With r2SCAN meta-GGA, we obtain for substitutional lead on the bismuth site (Pb_{Bi}) in a sheet of Bi₂GeTe₄ (under +1% of biaxial strain in its plane, 1 in 8) (remark: doubtful: the moment doesn't fit the electron count, so bands are partly filled on this k-mesh) a net spin moment of the cell of 0.778 μB and a largest spin moment on one atom of 0.061 μB.

With r2SCAN meta-GGA, we obtain for a neutral nitrogen vacancy (V_{N}) (site 3 of 6) in ordered Al₀.₅Ga₀.₅B₂N₃ (Pm, monoclinic) (24-atom cell) a largest shift of a host atom of 0.177 Å.

With PET-MAD-S 1.6 (machine-learned potential), we obtain for a neutral arsenic-on-indium antisite defect (As_{In}) (next to 3 As and 1 Sb) in ordered In₀.₅Ga₀.₅Sb₀.₂₅As₀.₇₅ (R3m, rhombohedral) (32-atom cell, from the pure elements) a defect formation energy of 1.74 eV.

Calculations on Co₃Si (0001) (P6₃/mmc, hexagonal) (7.8 Å film) with optB88-vdW yield a calculated band gap of 0.00 eV. As measured, bulk Co3Si (phase not stated) has a band gap of 0 eV (metallic, no gap).

With DFT (PBE), we obtain for AuPt (R3̄m, rhombohedral) a lattice constant a of 2.848 Å, a lattice constant c of 14.24 Å, a density of 19.53 g/cm³, a mean distance to the nearest neighbour of 2.848 Å and a shortest distance between two atoms of 2.848 Å.

Calculations on AlNiRuTa (110) (P4mm, tetragonal) (8.4 Å film) with WC yield a work function of 4.50 eV.

Calculations on Al₂Ba₃Si₂ (Immm, orthorhombic) with r2SCAN+rVV10 yield a density of states within about 0.2 eV of the Fermi level of 0.443 states/eV per atom.

With DFT (PBE), we obtain for modderite (cobalt arsenide) (remark: doubtful: the average over energy may be far from the value at the Fermi level itself, and can even change the other way) a spin polarisation near the Fermi level of 8.74 %.